{"formula": "Pd2Al", "sg": "Pnma", "xc": "rev-vdW-DF2", "remark": "counts from a falsely ferromagnetic state of an element", "ΔEf [eV atom⁻¹]": -0.83}
{"formula": "α-WCl6", "xc": "r2SCAN+rVV10//rev-vdW-DF2", "remark": "not checked against measurements; has imaginary modes", "ΔEf [eV atom⁻¹]": -1.12, "experiment": "formation enthalpy -602.5 kJ/mol, or -0.8921 eV/atom (298 K)"}
{"formula": "Ti3B4", "sg": "Immm", "xc": "rev-vdW-DF2", "remark": "not checked against measurements", "ΔEf [eV atom⁻¹]": -0.96}
{"formula": "Ti4O7", "sg": "P-1", "xc": "RPBE//rev-vdW-DF2", "remark": "not checked against measurements; open d shells are described poorly without a U", "ΔEf [eV atom⁻¹]": -2.78, "experiment": "formation enthalpy -3404.5 kJ/mol (single crystal, 298.15 K, 3rd law equilibria)"}
{"formula": "TiF4", "sg": "Pnma", "xc": "rev-vdW-DF2", "remark": "not checked against measurements; has imaginary modes", "ΔEf [eV atom⁻¹]": -3.45, "experiment": "formation enthalpy -1649.3 kJ/mol (298.15 K)"}
{"formula": "Ta3O8", "sg": "Pmma", "xc": "r2SCAN+rVV10//rev-vdW-DF2", "remark": "not checked against measurements; open d shells are described poorly without a U", "ΔEf [eV atom⁻¹]": -2.89}
{"formula": "Co3B", "sg": "Pnma", "xc": "optB88-vdW//rev-vdW-DF2", "remark": "not checked against measurements; a lower electronic state may exist", "ΔEf [eV atom⁻¹]": -0.16}
{"formula": "fluorite-type CoSi2", "xc": "optB88-vdW//rev-vdW-DF2", "ΔEf [eV atom⁻¹]": -0.36, "experiment": "formation enthalpy -102.9 kJ/mol"}